DFT results

PET-MAD-S 1.6 (machine-learned potential) run on Y5Cd (P4/mmm) finished: Voigt–Reuss–Hill shear modulus = 20.17 GPa, Young's modulus (Voigt–Reuss–Hill average) = 51.97 GPa, elastic modulus C11 = 64.22 GPa, elastic modulus C12 = 21.90 GPa, elastic modulus C13 = 35.19 GPa, elastic modulus C33 = 54.94 GPa
PET-OMAD-S (machine-learned potential) run on La2PdAl6 (P-3m1) finished: Voigt–Reuss–Hill shear modulus = 43.77 GPa, Young's modulus (Voigt–Reuss–Hill average) = 110.7 GPa, elastic modulus C11 = 139.3 GPa, elastic modulus C12 = 50.97 GPa, elastic modulus C13 = 47.40 GPa, elastic modulus C33 = 134.8 GPa
SevenNet-0 (machine-learned potential) run on Zr2Ir3Ni3 (Pmmm) finished: Voigt–Reuss–Hill shear modulus = 53.92 GPa, Young's modulus (Voigt–Reuss–Hill average) = 148.5 GPa, ν_VRH = 0.377
PET-MAD-S 1.6 (machine-learned potential) run on TiTa2W2Mo4 (C2/m) finished: Voigt–Reuss–Hill shear modulus = 84.10 GPa, Young's modulus (Voigt–Reuss–Hill average) = 218.8 GPa, ν_VRH = 0.301, polycrystalline longitudinal elastic wave velocity v_l = 4.740 km/s, transverse wave speed c_T in a polycrystalline solid = 2.531 km/s, Θ_D (elastic) = 331.9 K
GFN1-xTB (tight binding) run on In3Ga4PAs6 (Cm) finished: Voigt–Reuss–Hill shear modulus = 24.52 GPa, Young's modulus (Voigt–Reuss–Hill average) = 65.01 GPa, ν_VRH = 0.326, empirically estimated Vickers hardness = 3.703 GPa
DFT-PBEsol run on CsLi5Bi2 (P3m1) finished: Voigt–Reuss–Hill shear modulus = 6.45 GPa, Young's modulus (Voigt–Reuss–Hill average) = 17.11 GPa, elastic modulus C11 = 46.11 GPa, elastic modulus C12 = 11.97 GPa, elastic modulus C13 = 2.59 GPa, elastic modulus C33 = 28.29 GPa
MACE-MPA-0 (machine-learned potential) run on Ca6Cu2N4SO (I4/mmm) finished: Voigt–Reuss–Hill shear modulus = 37.60 GPa, Young's modulus (Voigt–Reuss–Hill average) = 97.25 GPa, largest normal-mode wavenumber at the simulation cell's Brillouin-zone center = 647.6 cm-1, energy relative to the composition-weighted average of Ca3CuN2O and Ca3CuN2S in their P4/mmm forms = 3.316 meV atom⁻¹, ν_VRH = 0.293, polycrystalline longitudinal elastic wave velocity v_l = 6.152 km/s
MACE-MPA-0 (machine-learned potential) run on Al6N4AsP (Cm) finished: Voigt–Reuss–Hill shear modulus = 59.05 GPa, Young's modulus (Voigt–Reuss–Hill average) = 155.7 GPa, largest normal-mode wavenumber at the simulation cell's Brillouin-zone center = 625.4 cm-1, energy relative to the composition-weighted average of Al3N2P and Al3N2As in their Cmc21 forms = 5.412 meV atom⁻¹, ν_VRH = 0.319, polycrystalline longitudinal elastic wave velocity v_l = 8.187 km/s